Simulation summary

r2SCAN gives the point defect Ge$_{Al}$ (site 2 of 5) in ordered In$_{1.5}$Al$_{2.5}$N$_{3}$P (space group #156) (sublattice concentration 1/15) an electronic DOS in a window of about ±0.4 eV centered on the Fermi energy of 0.078 states/eV per atom.
WC gives a neutral Nb vacancy (site 4 of 5) in TaNb7P8 (space group Amm2) (32-atom cell, from the pure elements) (remark: doubtful: it includes the strain energy of another functional's geometry) a formation energy of 4.74 eV.
r2SCAN gives SnPtLa (space group #157) a lattice parameter a of 7.694 Å and a c-axis length of 4.200 Å.
HSE12s gives Ga$_{2}$CoRu (space group #225) an electronic DOS in a window of about ±0.2 eV centered on the Fermi energy of 0.228 states/eV per atom and a Fermi velocity averaged over the Fermi surface of 9.363 10⁵ m/s.
PBEsol gives ordered InTe$_{0.4}$Se$_{0.4}$S$_{0.2}$(11-20) surface (space group #160) (4.2 Å thick film) a vacuum work function of 4.56 eV.
optB88-vdW predicts that the neutral point defect Ca$_{i}$ in MnVCa$_{2}$O$_{7}$ (space group #8) (33 atoms per supercell) has a net magnetic moment of the simulation cell (spin only) of 8 μ_B and a largest on-site spin moment of 2.507 μ_B.
r²SCAN+SOC predicts that La$_{6}$GeTe$_{5}$ (space group #12) has an electronic DOS in a window of about ±0.4 eV centered on the Fermi energy of 0.545 states/eV per atom.
PET-OMat-S (machine-learned potential) predicts that Mn4FeNi5 (space group P4/mmm) has a Hill-averaged shear modulus G$_{H}$ of 48.09 GPa, an isotropic Young's modulus in the Voigt–Reuss–Hill (VRH) scheme of 130.3 GPa, an elastic stiffness coefficient c$_{11}$ of 201.6 GPa, an elastic stiffness coefficient c$_{12}$ of 93.03 GPa, an elastic stiffness coefficient c$_{13}$ of 156.0 GPa and an elastic stiffness coefficient c$_{33}$ of 189.5 GPa.
PBEsol predicts that MnAgSe$_{2}$ (space group #164) has a compression modulus of 76 GPa.
mBEEF predicts that a free-standing 2D crystal of Nb$_{2}$CuSe$_{6}$ has an electronic DOS in a window of about ±0.4 eV centered on the Fermi energy of 0.349 states/eV per atom.
LDA predicts that PdAg$_{2}$O$_{2}$ (space group #71) (remark: doubtful: it includes the strain energy of another functional's geometry) has a formation enthalpy of -0.30 eV atom⁻¹.
r2SCAN predicts that In3GaN4 (space group Cm) has a lattice parameter a of 23.17 Å, a b lattice parameter of 3.448 Å and a c-axis length of 6.001 Å.
HLE17 gives SrCaAg2O4 (space group P-1) a computed band gap of 0.45 eV.
HSE06 predicts that Zr2O (space group P-3m1) has an electronic DOS in a window of about ±0.4 eV centered on the Fermi energy of 0.240 states/eV per atom.
HSE06 predicts that the neutral point defect V$_{Zr}$ (next to 12 Zr) in InZr$_{7}$ (space group #225) (32-atom supercell, In-rich conditions) (remark: doubtful: it includes the strain energy of another functional's geometry) has a formation energy of 1.86 eV.
LDA gives the point defect Ni$_{Cr}$ in Cr$_{2}$YO$_{6}$ (space group #162) (sublattice concentration 1/6) an electronic DOS in a window of about ±0.4 eV centered on the Fermi energy of 0.474 states/eV per atom, a spin polarization P close to the Fermi level of 86.13 %, a net magnetic moment of the simulation cell (spin only) of 7 μ_B and a largest on-site spin moment of 1.236 μ_B.
HSE06 predicts that the (110) surface of Ti2Ni3Si4 (space group Cmce) (7.0 Å film) has a computed band gap of 0.00 eV.
PBEsol gives ilmenite-type MnNaCl$_{3}$ a computed width of the largest electronic gap close to E$_{F}$ of 2.085 eV and a computed energy separation between the highest filled and lowest empty states of 2.085 eV.
r2SCAN predicts that Pb substituting for In (9-fold site) in CoAuIn3 (space group P3m1) (1 in 18) has a substitution energy E$_{sub}$ of 0.87 eV.
r²SCAN+SOC predicts that Sc2GaAlN4 (space group C2/m) (remark: doubtful) has an electron effective mass m* of 0.46 m₀.
PBEsol predicts that the neutral point defect F$_{i}$ in CrInScF$_{6}$ (space group #5) (vs. pure elements, 27 atoms/cell) has a formation energy of -3.87 eV.
HISS predicts that the neutral point defect Au$_{Cu}$ (next to 1 Au and 11 Cu) in Cu$_{4}$Au (space group #71) (35 atoms per supercell) has an electronic DOS in a window of about ±0.4 eV centered on the Fermi energy of 0.209 states/eV per atom.
EV93 predicts that ScPdNi2 (space group P4/mmm) (remark: doubtful: the average over energy may be far from the value at the Fermi level itself, and can even change the other way) has a spin polarization P close to the Fermi level of -32.83 %.
HSE06 gives the neutral point defect V$_{Zn}$ (next to 4 S) in ordered Hg$_{0.2}$Zn$_{0.8}$S$_{0.6}$Te$_{0.4}$ (space group #8) (30 atoms per supercell) a computed width of the largest electronic gap close to E$_{F}$ of 1.813 eV and a computed energy separation between the highest filled and lowest empty states of 0.000 eV.
r2SCAN gives the point defect Pd$_{Pt}$ (site 2 of 3) in Zn$_{4}$Pt$_{3}$Rh (space group #123) (doped with 8.33% palladium) an electronic DOS in a window of about ±0.4 eV centered on the Fermi energy of 0.240 states/eV per atom.
PBEsol gives the (010) surface of HCdOF (space group Pmn21) (11.0 Å film) a CBM depth below vacuum of 4.77 eV.
PBEsol+D3 predicts that ordered Cd$_{0.5}$Zn$_{0.5}$S(0 1 0) surface (space group #8) (7.9 Å thick film) has an ionization energy of 6.06 eV.
rMS-RPBEl predicts that the point defect In$_{Sn}$ in SnRh$_{2}$Cr (space group #139) (sublattice concentration 1/8) has an electronic DOS in a window of about ±0.4 eV centered on the Fermi energy of 0.435 states/eV per atom, a net magnetic moment of the simulation cell (spin only) of 0.096 μ_B and a largest on-site spin moment of 2.923 μ_B.
vdW-DF3-opt2 gives NbGaO$_{4}$(1 1 0) surface (space group #109) (7.0 Å thick film) a CBM depth below vacuum of 5.02 eV.
rev-vdW-DF2 gives PbTe$_{2}$(0 0 1) surface (space group #58) (4.7 Å thick film) an ionization energy of 4.74 eV.
PBEsol predicts that ordered Ge$_{0.75}$Si$_{0.25}$(1 1 0) surface (space group #122) (4.0 Å slab, dangling bonds saturated with H) has a CBM depth below vacuum of 2.91 eV.
HSE06 gives the point defect In$_{Zn}$ in ordered Mg$_{0.25}$Hg$_{0.5}$Zn$_{0.25}$S (space group #160) (sublattice concentration 1/4) (remark: doubtful: it includes the strain energy of another functional's geometry) a substitution energy E$_{sub}$ of 1.25 eV.